DFT results

Within PBE, Zn2CdHgS4 [P-42m] (remark: doubtful) is found to have an ε$_{s}$ of 12.9.
Within revPBE, the (111) cubic iron surface [#225] (film thickness 5.9 Å) (remark: doubtful: it includes the strain energy of another functional's geometry) is found to have a surface formation energy of 2.32 J m⁻². When Fe (phase not stated) is measured, the mean surface energy is 1.95 J/m² (solid-vapor surface).